DFT results

## GeNi₆Ga [P4/mmm, tetragonal]
DFT-HSE06 results
electronic density of states near the Fermi level (within about 0.2 eV): 0.149 states/eV per atom
spin polarization ratio near the Fermi energy: 90.80 %
maximum site-projected spin moment: 0.641 μ_B

## Hf2Ti2Al3 [P6/mmm], -1.5% uniaxial strain along [1-100]
WC results
electronic density of states near the Fermi level (within about 0.2 eV): 0.522 states/eV per atom

## NaCl-type InAs
r²SCAN+D3(BJ) results
electronic density of states near the Fermi level (within about 0.2 eV): 0.540 states/eV per atom
mean Fermi speed: 8.087 10⁵ m/s

## Zn₂Pd₆B [Fm3̄m, cubic]
mBEEF results
electronic density of states near the Fermi level (within about 0.2 eV): 0.454 states/eV per atom